DFT results

## Cs2Dy2NpS6 (C2/m, monoclinic)
r2SCAN+rVV10 results
shortest Np–S bond length: 2.70 Å
shortest Dy–S bond length: 2.74 Å
shortest Cs–S bond length: 3.49 Å

## Pd4Cu2B (C2/m, monoclinic)
DFT (r2SCAN) results
number of 4d electrons per palladium atom in filled states: 9.3
mean energy of the filled palladium 4d states measured from the Fermi level: -3.22 eV
number of 3d electrons per copper atom in filled states: 9.8
mean energy of the filled copper 3d states measured from the Fermi level: -2.26 eV
number of 2p electrons per boron atom in filled states: 2.2
mean energy of the filled boron 2p states measured from the Fermi level: -5.28 eV

## ZrV (P4/nmm)
DFT (r2SCAN) results
imaginary part of the interband dielectric function at 0.5 eV: 53
imaginary part of the interband dielectric function at 0.75 eV: 46
imaginary part of the interband dielectric function at 1 eV: 42
imaginary part of the interband dielectric function at 1.25 eV: 37
imaginary part of the interband dielectric function at 1.5 eV: 26
imaginary part of the interband dielectric function at 2 eV: 24

## Eu3BiO7 (P-1, triclinic)
DFT (r2SCAN) results
mean Eu Bader volume: 15.3 Å^3
mean Bi Bader volume: 13.0 Å^3
mean O Bader volume: 14.4 Å^3

## K2CeNpTe4 (P2/m)
r2SCAN+rVV10 shifted to the HSE06 gap results
refractive index n (λ → ∞): 2.41
high-frequency dielectric constant: 5.82
real refractive index (589 nm): 2.69
double refraction at long wavelengths: 0.212
589 nm birefringence: 0.402
direct-transition absorption onset at α = 1 × 10⁴ cm⁻¹: 2.29 eV

## SrSc2Pd3 (P4/mmm, tetragonal)
DFT (r2SCAN) results
compression modulus: 82 GPa

## La12Ni6Ag (Im-3, cubic)
DFT (r2SCAN) results
plasma frequency: 2.11 eV
root-mean-square Fermi velocity: 2.22 ×10⁵ m/s
λ × ρ0: 26.9 ×10⁻¹⁶ Ω m²

## YNiGa6 (P4/mmm, tetragonal)
DFT (r2SCAN) results
imaginary part of the interband dielectric function at 0.5 eV: 71
imaginary part of the interband dielectric function at 0.75 eV: 51
imaginary part of the interband dielectric function at 1 eV: 35
imaginary part of the interband dielectric function at 1.25 eV: 32
imaginary part of the interband dielectric function at 1.5 eV: 31
imaginary part of the interband dielectric function at 2 eV: 26

## NaBa4B10O18BrF2 (P21/c, monoclinic)
DFT (r2SCAN) results
computed bandgap energy: 5.5 eV

## CrV3(PO4)6 (R3)
r2SCAN+U results
cell volume per atom: 13 Å3/atom

## MoRuB (Pnma, orthorhombic)
DFT (r2SCAN) results
R(450 nm): 58 %
R(550 nm): 59 %
R(633 nm): 58 %
R(650 nm): 59 %

## MnOSe (Pnma, orthorhombic)
r2SCAN+rVV10 results
compression modulus: 47 GPa

## ScMgRh2Ga2 (P-3m1, trigonal)
DFT (r2SCAN) results
Ga quadrupolar coupling constant CQ (absolute value): 31.4 MHz
highest nuclear quadrupole resonance frequency of gallium: 15.7 MHz

## Rb2ZnO2 (P21/c, monoclinic)
DFT (r2SCAN) results
shear modulus: 12.0 GPa
Young's modulus: 32.0 GPa
Poisson ratio: 0.33
density ρ: 4.24 g cm⁻³
hydrostatic bulk modulus: 30.9 GPa
universal anisotropy index (5G_V/GR + KV/KR − 6): 0.33

## NdTbCu2O2Se2 (P4mm)
DFT (r2SCAN) results
hole effective mass mh* in the (001) plane: 0.66 m_e
c-axis hole mass mh,c: 3.3 m_e

## CuAu6Sn (P4/mmm, tetragonal)
DFT (r2SCAN) results
stiffness matrix element C11: 143 GPa
stiffness matrix element C12: 125 GPa
stiffness matrix element C13: 126 GPa
stiffness matrix element C33: 131 GPa
stiffness matrix element C44: 7.8 GPa
stiffness matrix element C66: 7.2 GPa

## CuZnP2O7 (P-1, triclinic)
r2SCAN+U results
largest spin magnetic moment in an atom-centered sphere: 0.76 μ_B

## LaIr2Zn3 (P6/mmm, hexagonal)
DFT (r2SCAN) results
N(EF) with SOC: 0.39 per eV per atom
cohesive energy including spin-orbit coupling: 4.06 eV/atom

## Fe4Ni3Pt4 (Immm)
DFT (r2SCAN) results
size of the spin moment per nickel atom with spin-orbit interaction included: 0.79 μ_B
size of the spin moment per platinum atom with spin-orbit interaction included: 0.38 μ_B
total ms (with SOC): 16.07 μB per formula unit

## KSr2YI8 (P2/m)
r2SCAN+rVV10 results
principal EFG component Vzz at the K site: -0.93 ×10²¹ V/m²
EFG asymmetry parameter η at the K site: 0.96
K quadrupolar coupling constant CQ (absolute value): 1.36 MHz
highest nuclear quadrupole resonance frequency of potassium: 0.777 MHz
principal EFG component Vzz at the Sr site: -1.26 ×10²¹ V/m²
EFG asymmetry parameter η at the Sr site: 0.91

## SrFeSbO5 (C2/c)
r2SCAN+U results
distance to the convex hull: 18 meV per atom
density ρ: 5.22 g cm⁻³
formation energy per atom including spin-orbit coupling: -2.178 eV/atom

## VCrAlC (P-3m1, trigonal)
DFT (r2SCAN) results
remark: With all its spins parallel, the crystal lies 120 meV per spin above this order in r2SCAN, which is far more than in the model. So its spins don't follow the model, and none of these values can be relied on
average on-site plus induced spin moment μs per V: 0.33 μ_B
average on-site plus induced spin moment μs per Cr: 1.39 μ_B

## Al2TeSCl2 (Cm, monoclinic)
r2SCAN + spin-orbit coupling results
VB spin splitting: 21 meV
valence-band spin-splitting constant: 0.62 eV Å
SOC-induced conduction-band spin splitting: 0.00 meV
spin-splitting coefficient α for conduction electrons: 0.14 eV Å

## Mn2AlSi (I4/mmm, tetragonal)
DFT (r2SCAN) results
Al quadrupolar coupling constant CQ (absolute value): 7.22 MHz
highest nuclear quadrupole resonance frequency of aluminum: 2.17 MHz
principal EFG component Vzz at the Si site: -0.37 ×10²¹ V/m²
EFG asymmetry parameter η at the Si site: 0.00

## γ-sodium ferrite
r2SCAN+U shifted to the HSE06 gap results
ordinary index no at 589 nm (E ⊥ c): 1.88
index of refraction along c at a wavelength of 589 nm: 1.86

## K2Ni(CO3)2·4H2O (P21/c)
r2SCAN+U+rVV10 results
shear modulus: 10.8 GPa
Young's modulus: 29.1 GPa
Poisson ratio: 0.35
density ρ: 2.43 g cm⁻³
hydrostatic bulk modulus: 26.4 GPa
universal anisotropy index (5G_V/GR + KV/KR − 6): 2.2

## Ag2PbF6 (P-1)
r2SCAN+rVV10 results
hole mass along the a-axis: 0.58 m_e
hole effective mass mh* at 3° from the (001) normal: 14 m_e

## Co2Pd2Pt5 (P-1, triclinic)
DFT (r2SCAN) results
compression modulus: 216 GPa

## SrCu4Al2 (I4/mcm)
DFT (r2SCAN) results
imaginary part of the interband dielectric function at 3 eV: 12
imaginary part of the interband dielectric function at 5 eV: 4.8

## NaTl3Be2F8 (P-3m1)
DFT (r2SCAN) results
energy separation between the two highest valence bands: 0.00 eV

## CeHBr2 (P63/mmc, hexagonal)
r2SCAN+rVV10 results
shortest Ce–H bond length: 2.33 Å
shortest Ce–Br bond length: 3.03 Å

## Cr3Mn3B4 (Amm2, orthorhombic)
DFT (r2SCAN) results
magnetic moment per atom: 0.7 μB/atom